At the r2SCAN level, In2AlGa2P4As [Cm] shows an Al–neighbour distance averaged over the 4 closest atoms of 2.389 Å and a Ga–neighbour distance averaged over the 4 closest atoms of 2.398 Å. According to HSE06, monoclinic Ga₂Al₄InP₇ (gallium aluminum indium phosphide) [#8] has an Al–neighbour distance averaged over the 4 closest atoms of 2.377 Å and an In–neighbour distance averaged over the 4 closest atoms of 2.520 Å. At the r2SCAN level, monoclinic AlGaS₂Te [#9] shows an Al–neighbour distance averaged over the 4 closest atoms of 2.366 Å. At the HSE06 level, monoclinic InAlPSb [#6] shows an Al–neighbour distance averaged over the 4 closest atoms of 2.536 Å. According to PBEsol, monoclinic Hg₂AlGa₃Se₄ (mercury aluminum gallium selenide) [#8] has an Al–neighbour distance averaged over the 4 closest atoms of 2.445 Å. According to r2SCAN, orthorhombic SrAlGaS₂Se₂ [#40] has an Al–neighbour distance averaged over the 4 closest atoms of 2.336 Å.